Calculated properties

Cd2Mg3ZnO6 (P1, #1) / DFT (PBEsol) (remark: doubtful) / static k value: 8.3
InGaAlBP4 (I-4) / r2SCAN+D3(BJ) / static k value: 11.3
ZnIn2TiO6 (R3, #146) / DFT (r2SCAN) / static k value: 20.3
CsRbK2Au2Sb2 (Pm, #6) / DFT (PBEsol) (remark: doubtful) / static k value: 13.6
Sr2GeO4 (I4/mmm, #139), +1% biaxial strain in the (001) plane / DFT (PBEsol) / static k value: 19.1
Li6SbO5I (F-43m, #216), on the lattice of Li6PO5I / r2SCAN+D3(BJ)-ATM / static k value: 8.2
Cd2Mg2S3Se (Pmm2, #25) / DFT (r2SCAN) / static k value: 7.7
Mg2Be3S4Se (Imm2, #44) / DFT (r2SCAN) / static k value: 7.6